Calculations on Pb₄SSeTe₂ (Pmmm, no. 47) with r²SCAN (remark: doubtful) yield a mean electron mass of 0.17 electron masses.